DFT results

According to PW91, SrTl (Pm-3m) (+2.4% biaxial strain in the (001) plane) has a theoretical band gap of 0.00 eV.